Relaxed structures from a DFT study of a Si dangling bond (backed by two O and one Si) near the interface of SiO2 on Si(111)

They can include metastable forms and reference structures, such as a clean host or a free molecule. Learned potentials proposed many of the starting structures, and made any amorphous part.

A reaction's end (H8O86Si182), relaxed in r2SCAN:
276
Lattice="11.5491 0 0 0 13.3358 0 -0.2515 0.7446 30.4363" pbc="T T T"
Si 7.62 0.209 0.64
Si 9.551 3.64 0.551
Si 11.444 0.292 0.69
Si 1.952 3.461 0.736
Si 0.044 6.93 0.748
Si 1.852 10.288 0.71
Si 9.589 10.275 0.652
Si 5.61 10.369 0.674
Si 3.784 0.401 0.781
Si 5.673 3.613 0.806
Si 3.776 6.943 0.769
Si 7.621 6.873 0.83
Si 7.588 9.188 1.328
Si 7.648 2.475 1.371
Si 11.457 2.517 1.437
Si 1.853 12.53 1.43
Si 1.902 5.729 1.486
Si 9.615 5.825 1.466
Si 3.759 9.175 1.507
Si 11.49 9.161 1.491
Si 5.678 12.545 1.508
Si 9.546 12.482 1.471
Si 5.677 5.823 1.588
Si 3.819 2.515 1.744
Si 7.611 9.17 3.735
Si 7.641 2.479 3.768
Si 11.465 2.501 3.813
Si 1.869 5.781 3.847
Si 9.582 5.813 3.824
Si 11.471 9.156 3.838
Si 1.843 12.506 3.804
Si 9.543 12.487 3.824
Si 5.688 5.827 3.914
Si 3.771 9.166 3.853
Si 5.687 12.511 3.858
Si 3.787 2.497 4.034
Si 9.546 1.376 4.602
Si 7.642 4.701 4.592
Si 11.481 4.703 4.64
Si 1.845 8.025 4.601
Si 5.706 8.068 4.62
Si 9.525 8.05 4.581
Si 3.754 11.393 4.627
Si 7.614 11.371 4.595
Si 11.471 11.384 4.606
Si 1.818 1.371 4.65
Si 5.738 1.378 4.667
Si 3.775 4.728 4.721
Si 1.822 1.362 7.006
Si 5.717 1.367 7.01
Si 9.54 1.372 6.966
Si 3.771 4.717 7.046
Si 7.632 4.706 6.952
Si 11.473 4.705 6.988
Si 1.842 8.031 6.957
Si 9.53 8.042 6.953
Si 5.7 8.057 6.977
Si 3.755 11.382 6.985
Si 7.617 11.365 6.957
Si 11.461 11.376 6.962
Si 11.461 6.935 7.749
Si 1.824 10.252 7.745
Si 7.628 0.242 7.767
Si 11.443 0.248 7.78
Si 3.766 0.267 7.779
Si 1.836 3.59 7.78
Si 5.714 3.598 7.76
Si 9.54 3.594 7.75
Si 3.768 6.946 7.771
Si 7.611 6.928 7.76
Si 5.686 10.276 7.761
Si 9.539 10.26 7.753
Si 3.761 0.261 10.145
Si 1.835 3.588 10.124
Si 5.715 3.592 10.102
Si 9.536 3.597 10.099
Si -0.082 6.93 10.11
Si 3.762 6.929 10.118
Si 7.604 6.928 10.126
Si 1.811 10.241 10.099
Si 5.681 10.269 10.116
Si 9.536 10.257 10.118
Si 7.615 13.573 10.119
Si 11.436 13.577 10.138
Si 3.782 2.509 10.884
Si 7.628 2.461 10.883
Si 11.444 2.477 10.879
Si 1.839 5.809 10.906
Si 5.673 5.802 10.906
Si 9.541 5.824 10.883
Si 11.44 9.136 10.939
Si 3.745 9.155 10.873
Si 7.605 9.16 10.898
Si 1.821 12.456 10.883
Si 5.686 12.479 10.932
Si 9.51 12.464 10.948
Si -0.102 2.477 13.218
Si 3.794 2.531 13.231
Si 7.639 2.452 13.231
Si 9.552 5.827 13.231
Si 3.73 9.145 13.211
Si 1.811 12.436 13.231
Si 1.841 5.8 13.267
Si 5.66 5.785 13.265
Si 11.421 9.12 13.316
Si 7.601 9.161 13.256
Si 5.679 12.476 13.3
Si 9.483 12.463 13.317
Si 1.863 1.364 13.844
Si 7.635 4.686 13.939
Si 5.661 8.034 13.937
Si 5.692 1.392 14.02
Si -0.093 4.687 14.028
Si 1.836 8.017 14.042
Si 3.741 11.344 14.035
Si 9.553 1.361 14.08
Si 9.464 8.016 14.113
Si 11.41 11.358 14.064
Si 3.737 4.717 14.172
Si 7.564 11.342 14.177
Si 1.901 1.357 16.13
Si 7.655 4.642 16.256
Si 5.631 8.024 16.252
Si 5.688 1.399 16.364
Si -0.09 4.729 16.375
Si 1.811 7.998 16.39
Si 3.702 11.323 16.387
Si 11.356 11.346 16.423
Si 9.588 1.364 16.458
Si 9.398 7.964 16.499
Si 3.724 4.723 16.615
Si 7.517 11.322 16.6
Si 3.767 13.573 17.026
Si 5.747 3.632 17.145
Si 7.39 6.785 17.149
Si 11.397 6.958 17.15
Si 1.73 10.227 17.091
Si 0.056 13.602 17.056
Si 7.591 13.629 17.146
Si 1.751 3.471 17.156
Si 9.57 3.606 17.21
Si 3.791 7.032 17.303
Si 5.535 10.134 17.269
Si 9.46 10.172 17.306
H 3.731 13.609 18.506
O 0.543 13.771 18.64
O 1.47 3.002 18.742
O 6.838 6.477 18.705
O 1.603 10.207 18.726
O 7.466 0.524 18.776
O 6.062 3.875 18.761
O 9.641 3.667 18.869
H 1.472 5.752 18.915
O 4.108 7.415 18.911
O 5.266 9.812 18.891
O 9.549 9.997 18.963
Si 0.307 6.579 19.422
Si 1.185 1.618 19.54
Si 6.523 5.166 19.634
Si 4.55 8.693 19.85
O 10.34 6.028 19.856
Si 9.499 4.67 20.148
O 0.753 8.043 20.072
Si 1.618 9.419 20.127
O 7.902 11.662 20.126
Si 8.038 13.269 20.147
O 2.558 1.13 20.247
O 9.584 13.671 20.344
O 7.915 4.893 20.396
Si 8.868 10.386 20.375
O 3.167 9.183 20.529
O 0.132 1.852 20.74
O 5.296 5.355 20.704
H 1.75 5.202 20.889
O 7.979 9.203 21.017
O 0.926 5.665 21.088
O 5.536 8.44 21.139
O 1.029 10.447 21.218
O 7.231 0.56 21.365
Si 10.671 0.797 21.438
O 4.785 1.48 21.54
O 10.011 4.016 21.519
O 9.984 10.732 21.477
Si 3.183 1.537 21.67
H 1.112 6.363 21.777
O -0.067 12.82 21.921
Si 6.723 9.123 22.034
Si -0.131 11.207 22.015
O 2.703 3.048 22.073
Si 5.228 5.487 22.313
Si 6.05 0.918 22.362
O 6.332 10.59 22.601
O 10.015 1.648 22.661
O 6.694 6.028 22.685
O 4.014 6.461 22.83
O 2.67 13.866 22.839
Si 10.378 3.23 22.86
O 1.598 7.344 22.869
O 5.092 4.099 23.134
O 0.38 3.333 23.212
O 5.599 12.972 23.203
O 6.612 2.008 23.402
H 0.988 7.909 23.359
O 7.137 8.364 23.428
Si 1.94 3.438 23.462
O 0.022 10.773 23.557
Si 2.675 6.465 23.748
Si 6.076 11.584 23.844
O 2.258 4.932 23.921
Si 7.076 6.858 24.005
O 9.664 3.899 24.135
Si 5.995 3.26 24.184
Si 2.314 0.79 24.406
O 2.385 2.395 24.621
O 8.479 6.29 24.61
O 0.807 13.654 24.703
O 7.214 4.062 24.845
O 4.863 11.1 24.788
O 7.366 11.798 24.819
H 9.924 13.067 24.84
O 2.349 10.959 24.902
Si 0.787 10.586 24.953
Si 8.663 4.725 25.064
O 5.843 6.608 25.055
O 2.559 7.092 25.233
O 0.753 9.002 25.272
O 3.369 13.325 25.337
O 5.038 2.823 25.405
Si 3.594 11.732 25.561
Si 11.156 13.064 25.623
O 0.07 11.547 26.034
Si 1.579 7.957 26.196
Si 7.569 12.021 26.416
O 9.126 4.659 26.612
Si 5.787 6.276 26.648
O 7.54 13.588 26.806
O 8.97 11.336 26.869
O 10.953 13.955 26.945
Si 5.098 3.255 26.962
O 0.409 7.17 27.005
O 5.799 4.715 27.052
O 7.127 7.002 27.137
O 6.398 11.303 27.24
O 3.796 11.485 27.151
O 4.453 6.866 27.305
O 2.535 8.665 27.284
O 3.631 3.329 27.603
O 5.924 2.138 27.773
O 8.491 2.437 27.826
O 10.952 3.149 27.794
O 10.66 9.406 27.759
O 1.575 1.758 27.906
Si 9.445 3.722 27.895
Si 7.32 1.361 27.964
Si -0.025 1.651 28.036
Si 5.053 10.898 27.998
O 9.523 7.075 28.127
Si 10.949 7.832 28.098
Si 3.846 8.131 28.08
O 4.959 9.29 28.082
Si 9.333 10.302 28.059
O 8.099 9.254 28.203
Si 8.015 7.643 28.288
Si 2.683 2.63 28.697
O 9.253 4.463 29.325
O 9.485 11.12 29.44
O 7.346 14.039 29.437
O 11.09 1.078 29.481
O 5.091 11.447 29.507
O 3.516 1.576 29.614
O 1.965 3.803 29.576
O 0.059 7.691 29.554
O 3.449 7.684 29.562
O 7.283 7.254 29.657
H 1.608 10.987 29.653
H 5.247 4.39 29.762

A reaction's end (H8O86Si182), relaxed in r2SCAN:
276
Lattice="11.5491 0 0 0 13.3358 0 -0.2515 0.7446 30.4363" pbc="T T T"
Si 9.544 3.628 0.549
Si 7.621 0.201 0.641
Si 11.443 0.283 0.688
Si 1.958 3.451 0.723
Si 0.034 6.903 0.728
Si 3.757 6.936 0.737
Si 1.854 10.275 0.709
Si 5.608 10.337 0.681
Si 9.589 10.263 0.662
Si 3.784 0.389 0.767
Si 5.675 3.6 0.803
Si 7.617 6.856 0.841
Si 7.591 9.17 1.339
Si 7.648 2.464 1.38
Si 11.46 2.51 1.428
Si 1.853 12.52 1.426
Si 1.898 5.716 1.477
Si 9.611 5.809 1.474
Si 11.493 9.139 1.48
Si 3.754 9.156 1.514
Si 5.678 12.526 1.494
Si 9.547 12.472 1.474
Si 5.661 5.816 1.574
Si 3.821 2.5 1.738
Si 7.617 9.157 3.744
Si 7.646 2.47 3.774
Si 11.472 2.492 3.808
Si 1.874 5.769 3.841
Si 9.587 5.801 3.831
Si 11.478 9.14 3.832
Si 1.85 12.495 3.802
Si 5.693 12.497 3.85
Si 9.55 12.476 3.828
Si 5.685 5.817 3.906
Si 3.775 9.15 3.859
Si 3.792 2.484 4.029
Si 9.555 1.367 4.602
Si 7.642 4.693 4.593
Si 11.488 4.691 4.641
Si 1.85 8.011 4.604
Si 9.534 8.039 4.587
Si 5.712 8.055 4.624
Si 3.762 11.381 4.627
Si 7.62 11.36 4.598
Si 11.479 11.369 4.605
Si 1.825 1.36 4.651
Si 5.743 1.365 4.665
Si 3.778 4.715 4.721
Si 1.833 1.354 7.01
Si 5.728 1.357 7.01
Si 9.553 1.363 6.966
Si 3.781 4.706 7.049
Si 7.641 4.7 6.955
Si 11.485 4.695 6.99
Si 1.855 8.019 6.96
Si 5.713 8.047 6.982
Si 9.545 8.035 6.961
Si 3.771 11.371 6.988
Si 7.63 11.355 6.963
Si 11.475 11.365 6.965
Si 1.84 10.24 7.748
Si 7.642 0.234 7.769
Si 11.455 0.24 7.784
Si 3.779 0.257 7.781
Si 1.847 3.581 7.789
Si 5.726 3.588 7.765
Si 9.552 3.586 7.752
Si 3.782 6.936 7.775
Si 7.626 6.921 7.766
Si 11.475 6.924 7.755
Si 5.702 10.264 7.772
Si 9.553 10.253 7.765
Si 3.779 0.253 10.148
Si 1.851 3.583 10.136
Si 5.732 3.586 10.111
Si 9.552 3.589 10.102
Si -0.06 6.921 10.116
Si 3.784 6.922 10.123
Si 7.627 6.923 10.134
Si 1.835 10.229 10.104
Si 5.706 10.259 10.132
Si 9.557 10.255 10.134
Si 7.632 13.569 10.122
Si 11.452 13.572 10.144
Si -0.09 2.472 10.893
Si 3.799 2.5 10.891
Si 7.647 2.454 10.892
Si 1.863 5.807 10.918
Si 5.696 5.798 10.914
Si 9.563 5.815 10.887
Si -0.086 9.126 10.945
Si 3.768 9.143 10.888
Si 7.633 9.152 10.922
Si 1.838 12.446 10.88
Si 5.707 12.474 10.937
Si 9.526 12.467 10.964
Si 7.661 2.448 13.242
Si -0.085 2.473 13.238
Si 3.813 2.53 13.236
Si 9.581 5.815 13.236
Si 3.765 9.136 13.231
Si 1.829 12.426 13.224
Si 1.886 5.8 13.282
Si 5.687 5.783 13.274
Si -0.095 9.111 13.323
Si 7.639 9.153 13.287
Si 5.705 12.474 13.305
Si 9.5 12.474 13.339
Si 1.882 1.351 13.84
Si 7.66 4.682 13.945
Si 5.71 1.392 14.026
Si -0.053 4.693 14.03
Si 5.699 8.028 13.969
Si 3.764 11.344 14.026
Si 9.569 1.374 14.129
Si 1.868 8.017 14.071
Si 9.513 7.996 14.133
Si 11.425 11.351 14.059
Si 3.776 4.709 14.197
Si 7.587 11.341 14.197
Si 1.906 1.314 16.122
Si 7.673 4.645 16.262
Si 5.688 8.028 16.291
Si 5.701 1.409 16.37
Si -0.033 4.705 16.38
Si 1.88 8.025 16.432
Si 3.73 11.332 16.372
Si 11.358 11.333 16.413
Si 9.595 1.398 16.528
Si 9.479 7.925 16.529
Si 7.54 11.322 16.623
Si 3.74 4.717 16.653
Si 3.786 13.572 17.03
Si 1.79 3.42 17.134
Si 1.755 10.268 17.099
Si 0.047 13.581 17.064
Si 5.772 3.638 17.175
Si 9.603 3.678 17.248
Si 7.455 6.778 17.175
Si -0.039 6.915 17.201
Si 7.591 13.638 17.178
Si 3.847 7.03 17.328
Si 9.479 10.139 17.311
Si 5.545 10.151 17.289
H 3.741 13.602 18.51
O 1.46 2.914 18.701
O 6.968 6.446 18.748
O 1.631 10.331 18.733
O 0.519 13.7 18.656
O 7.391 0.528 18.805
O 6.117 3.875 18.79
O 9.728 3.938 18.886
O 4.181 7.444 18.924
O 5.221 9.877 18.909
O 9.552 9.917 18.962
O 3.052 4.943 19.373
Si 1.16 1.559 19.538
Si 0.062 6.87 19.548
Si 6.589 5.153 19.672
H 2.642 4.184 19.798
H 3.817 5.185 19.915
Si 4.521 8.743 19.867
O 10.101 6.364 20.017
H 1.004 5.867 20.054
O 0.523 8.343 20.128
O 7.964 11.65 20.052
Si 9.508 4.854 20.217
Si 1.58 9.586 20.156
Si 8.006 13.256 20.151
O 2.52 1.063 20.261
O 9.518 13.771 20.343
Si 8.896 10.369 20.369
O 7.918 4.831 20.525
O 3.103 9.176 20.518
O 0.105 1.881 20.712
O 5.344 5.4 20.712
O 7.979 9.238 21.065
O 5.509 8.52 21.16
O 1.107 10.694 21.229
Si 10.595 0.904 21.444
O 10.037 10.74 21.431
O 7.183 13.742 21.419
O 4.763 1.392 21.53
O 10.228 4.236 21.509
Si 3.163 1.452 21.682
Si -0.139 11.312 22.033
O 11.351 12.927 21.998
O 2.717 2.969 22.082
Si 6.699 9.192 22.057
Si 5.222 5.549 22.329
Si 6.027 0.887 22.391
O 9.947 1.837 22.608
O 1.424 6.958 22.599
O 6.312 10.676 22.585
O 6.675 6.128 22.695
Si 10.439 3.378 22.85
O 3.964 6.482 22.768
O 2.646 13.781 22.846
H 0.669 7.409 22.983
O 5.121 4.142 23.114
O 6.626 2.047 23.327
O 0.428 3.343 23.254
O 5.563 13.024 23.343
Si 1.999 3.393 23.487
O 7.077 8.453 23.475
Si 2.562 6.393 23.605
O -0.007 10.835 23.559
Si 6.044 11.595 23.885
O 2.408 4.843 23.992
Si 7.034 6.937 24.035
Si 6.024 3.284 24.146
O 9.72 4.089 24.096
Si 2.296 0.731 24.413
O 2.421 2.326 24.628
O 8.432 6.377 24.656
O 0.771 13.653 24.7
O 7.253 4.081 24.794
O 4.831 11.053 24.798
O 7.346 11.765 24.846
H 9.884 13.091 24.849
O 2.306 10.896 24.926
O 2.403 7.146 25.038
Si 0.727 10.591 24.964
Si 8.665 4.804 25.059
O 5.795 6.632 25.058
O 0.602 9.027 25.298
O 5.08 2.815 25.367
O 3.326 13.259 25.36
Si 3.555 11.669 25.577
Si 11.12 13.081 25.627
O 0.033 11.57 26.048
Si 1.489 7.946 26.105
Si 7.551 11.993 26.44
O 9.117 4.676 26.606
Si 5.735 6.267 26.644
O 7.533 13.563 26.82
Si 5.101 3.238 26.929
O 8.952 11.311 26.887
O 10.924 13.983 26.942
O 5.799 4.701 27.022
O 0.359 7.136 26.962
O 7.05 7.02 27.159
O 2.487 8.611 27.195
O 3.765 11.437 27.168
O 4.369 6.798 27.287
O 6.374 11.277 27.254
O 3.63 3.302 27.566
O 5.919 2.125 27.754
O 8.482 2.44 27.791
O 10.941 3.165 27.805
O 10.641 9.381 27.783
O 1.561 1.762 27.904
Si 9.428 3.73 27.885
Si 7.318 1.358 27.956
Si -0.04 1.664 28.037
Si 3.776 8.094 28.028
O 4.919 9.229 28.023
Si 5.029 10.839 27.994
O 9.48 7.058 28.093
Si 10.918 7.794 28.073
Si 9.319 10.281 28.079
O 8.076 9.245 28.235
Si 7.98 7.632 28.292
Si 2.688 2.623 28.678
O 9.224 4.455 29.323
O 7.354 0.72 29.437
O 11.081 1.081 29.48
O 0.027 7.623 29.53
O 3.383 7.7 29.531
O 9.477 11.112 29.451
O 5.073 11.362 29.511
O 3.515 1.567 29.6
O 1.988 3.804 29.563
O 7.28 7.228 29.673
H 1.62 10.972 29.653
H 5.256 4.367 29.758

A reaction's end (H8O86Si182), relaxed in r2SCAN:
276
Lattice="11.5491 0 0 0 13.3358 0 -0.2515 0.7446 30.4363" pbc="T T T"
Si 7.61 0.195 0.639
Si 9.543 3.62 0.555
Si 11.438 0.283 0.687
Si 1.955 3.449 0.724
Si 0.032 6.898 0.727
Si 3.75 6.929 0.732
Si 1.852 10.274 0.708
Si 5.607 10.331 0.686
Si 9.59 10.257 0.662
Si 3.779 0.388 0.766
Si 5.672 3.598 0.801
Si 7.616 6.849 0.835
Si 7.591 9.164 1.337
Si 7.643 2.459 1.378
Si 11.459 2.508 1.433
Si 1.848 12.52 1.422
Si 1.895 5.713 1.48
Si 9.609 5.805 1.475
Si 11.493 9.135 1.48
Si 3.751 9.151 1.511
Si 5.67 12.522 1.496
Si 9.541 12.47 1.467
Si 5.658 5.814 1.569
Si 3.818 2.499 1.737
Si 7.616 9.16 3.742
Si 7.643 2.474 3.772
Si 11.471 2.498 3.81
Si 1.871 5.776 3.844
Si 9.585 5.806 3.831
Si 11.477 9.144 3.831
Si 1.846 12.502 3.798
Si 5.688 12.502 3.849
Si 9.546 12.483 3.821
Si 5.683 5.823 3.901
Si 3.772 9.155 3.856
Si 3.79 2.491 4.028
Si 1.823 1.367 4.65
Si 9.552 1.373 4.6
Si 7.638 4.699 4.59
Si 11.486 4.698 4.643
Si 1.848 8.018 4.606
Si 9.533 8.045 4.587
Si 5.71 8.061 4.621
Si 3.757 11.388 4.622
Si 7.617 11.367 4.592
Si 11.475 11.377 4.599
Si 5.74 1.371 4.665
Si 3.777 4.722 4.72
Si 1.832 1.367 7.009
Si 5.726 1.37 7.009
Si 9.551 1.376 6.963
Si 3.779 4.719 7.047
Si 7.638 4.712 6.952
Si 11.484 4.708 6.991
Si 1.854 8.034 6.961
Si 9.544 8.046 6.961
Si 5.711 8.059 6.979
Si 3.766 11.387 6.982
Si 7.628 11.37 6.955
Si 11.471 11.38 6.958
Si 9.55 3.599 7.749
Si 1.836 10.258 7.743
Si 7.64 0.248 7.766
Si 3.777 0.272 7.782
Si 11.454 0.254 7.782
Si 1.846 3.595 7.789
Si 5.724 3.602 7.764
Si 3.781 6.949 7.774
Si 7.623 6.933 7.766
Si 11.476 6.939 7.755
Si 5.698 10.281 7.76
Si 9.55 10.268 7.758
Si 3.778 0.277 10.15
Si 7.633 0.253 10.118
Si 11.451 0.256 10.141
Si 1.851 3.603 10.137
Si 5.731 3.606 10.11
Si 9.552 3.608 10.098
Si -0.058 6.943 10.116
Si 3.783 6.942 10.122
Si 7.624 6.94 10.134
Si 1.83 10.257 10.098
Si 5.7 10.285 10.116
Si 9.553 10.277 10.125
Si -0.091 2.492 10.892
Si 3.799 2.525 10.896
Si 7.646 2.475 10.89
Si 1.864 5.826 10.92
Si 5.692 5.816 10.917
Si 9.565 5.834 10.881
Si -0.088 9.153 10.936
Si 3.765 9.17 10.872
Si 7.625 9.177 10.902
Si 1.837 12.472 10.884
Si 5.707 12.497 10.932
Si 9.526 12.487 10.961
Si -0.084 2.498 13.236
Si 7.663 2.475 13.239
Si 3.815 2.555 13.245
Si 9.587 5.84 13.228
Si 3.761 9.173 13.21
Si 1.83 12.46 13.232
Si 1.882 5.828 13.287
Si 5.688 5.808 13.28
Si -0.099 9.147 13.311
Si 7.624 9.187 13.261
Si 5.707 12.505 13.299
Si 9.502 12.5 13.336
Si 1.882 1.385 13.856
Si 7.668 4.71 13.939
Si 5.686 8.06 13.948
Si 5.715 1.419 14.03
Si -0.052 4.712 14.039
Si 1.868 8.055 14.05
Si 3.768 11.376 14.023
Si 9.569 1.399 14.127
Si 9.497 8.033 14.089
Si 11.428 11.383 14.065
Si 3.772 4.737 14.206
Si 7.586 11.368 14.188
Si 1.914 1.376 16.142
Si 7.705 4.68 16.254
Si 5.653 8.06 16.265
Si 5.71 1.438 16.376
Si -0.016 4.739 16.392
Si 1.869 8.066 16.402
Si 3.739 11.374 16.369
Si 11.367 11.375 16.422
Si 9.596 1.424 16.525
Si 9.428 7.985 16.467
Si 7.54 11.351 16.614
Si 3.775 4.745 16.664
Si 3.788 13.613 17.037
Si 7.424 6.82 17.135
Si -0.1 6.99 17.092
Si 1.769 10.306 17.092
Si 0.057 13.63 17.071
Si 1.813 3.474 17.201
Si 5.821 3.666 17.176
Si 7.594 13.66 17.184
Si 9.626 3.695 17.258
Si 3.822 7.058 17.331
Si 5.547 10.176 17.281
Si 9.479 10.177 17.297
H 3.745 13.639 18.518
O 6.917 6.518 18.701
O 1.681 10.368 18.728
O 0.525 13.766 18.658
O 7.397 0.524 18.814
O 1.538 2.959 18.765
O 6.226 3.898 18.775
O 9.765 3.903 18.903
O 4.172 7.457 18.921
O 5.24 9.883 18.901
O 9.55 9.907 18.94
O 1.596 6.077 19.38
Si 0.21 6.95 19.378
Si 1.181 1.597 19.571
Si 6.622 5.216 19.648
Si 4.545 8.748 19.86
O 7.974 11.635 20.048
O 10.459 6.226 20.082
O 0.55 8.384 20.106
Si 1.619 9.619 20.148
Si 9.606 4.838 20.23
H 2.135 6.083 20.177
Si 8.019 13.241 20.154
O 2.503 1.025 20.304
O 9.535 13.749 20.334
Si 8.915 10.357 20.358
O 8.011 5.02 20.451
O 3.134 9.19 20.523
O 0.098 1.896 20.731
O 5.354 5.38 20.663
H 1.321 4.344 21.046
O 5.536 8.503 21.142
O 8.008 9.223 21.064
O 1.147 10.708 21.235
Si 10.604 0.883 21.443
O 10.071 10.73 21.402
O 7.205 13.717 21.432
O 4.769 1.326 21.527
H 0.981 4.857 21.45
O 10.133 4.152 21.579
Si 3.173 1.391 21.719
Si -0.115 11.303 22.028
O -0.169 12.915 21.987
Si 6.724 9.163 22.052
O 2.738 2.889 22.163
Si 5.211 5.5 22.272
Si 6.035 0.845 22.397
O 9.931 1.759 22.635
O 1.44 6.925 22.565
O 6.328 10.64 22.591
O 6.651 6.091 22.68
O 3.941 6.415 22.735
Si 10.412 3.296 22.906
H 0.667 7.371 22.921
O 2.674 13.716 22.889
O 5.118 4.096 23.066
O 6.615 2.007 23.341
O 0.403 3.241 23.314
O 5.574 12.982 23.349
Si 1.978 3.329 23.533
O 7.096 8.409 23.459
Si 2.555 6.342 23.595
O -0.002 10.814 23.552
Si 6.051 11.554 23.893
O 2.363 4.801 24.002
Si 7.026 6.892 24.016
Si 6.001 3.26 24.128
O 9.713 4.002 24.165
Si 2.304 0.682 24.448
O 8.426 6.328 24.635
O 2.404 2.276 24.687
O 0.778 13.593 24.711
O 7.227 4.056 24.783
O 4.836 11.011 24.804
O 2.308 10.866 24.929
O 7.352 11.728 24.854
H 9.883 13.061 24.862
O 2.398 7.113 25.019
Si 0.727 10.562 24.959
Si 8.641 4.762 25.071
O 5.792 6.608 25.052
O 0.604 8.995 25.284
O 5.045 2.821 25.352
O 3.336 13.218 25.398
Si 3.561 11.625 25.588
Si 11.12 13.04 25.638
Si 1.494 7.918 26.093
O 0.025 11.525 26.052
Si 7.553 11.967 26.446
O 9.066 4.661 26.628
Si 5.74 6.248 26.639
O 7.529 13.538 26.823
Si 5.092 3.229 26.917
O 8.958 11.294 26.893
O 5.808 4.683 27.021
O 0.369 7.115 26.963
O 10.934 13.948 26.952
O 7.053 7.01 27.151
O 2.502 8.586 27.173
O 3.766 11.383 27.177
O 4.374 6.773 27.289
O 6.378 11.247 27.26
O 3.628 3.304 27.57
O 5.908 2.102 27.726
O 8.473 2.413 27.816
O 10.925 3.148 27.78
O 10.648 9.362 27.782
O 1.556 1.761 27.905
Si 9.413 3.709 27.892
Si 7.303 1.335 27.954
Si -0.044 1.654 28.031
Si 3.778 8.068 28.026
O 4.929 9.196 28.045
Si 5.037 10.806 28.003
O 9.485 7.04 28.086
Si 10.925 7.776 28.071
Si 9.328 10.263 28.081
O 8.085 9.227 28.24
Si 7.985 7.614 28.287
Si 2.683 2.624 28.678
O 9.229 4.438 29.331
O 7.319 14.037 29.438
O 11.075 1.088 29.481
O 0.028 7.608 29.531
O 3.365 7.68 29.526
O 9.487 11.098 29.452
O 5.078 11.347 29.514
O 3.511 1.569 29.6
O 1.98 3.805 29.563
O 7.286 7.209 29.669
H 1.616 10.972 29.651
H 5.253 4.364 29.756
